First-principles data

crystal	space group	case	functional	²⁷Al quadrupolar coupling constant [MHz]	EFG asymmetry parameter η	Voronoi spin population of the atom [electrons]	atomic s spin population ρs (PAW sphere) [electrons]	Np↑ − Np↓ in the atom's PAW sphere [electrons]	d-orbital spin population in the atom's PAW sphere [electrons]
wurtzite AlN	P63mc	C on N's site next to Zn on Al's site, charge -1, spin 1/2, about C3v symmetry, nucleus: Al with 3 N at 1.89 to 1.92 Å and 1 C at 1.91 Å, 1.91 Å from the atom with the most spin, mean of 3 alike	HSE06	-7.95	0.58	0.010	-0.003	-0.002	0.006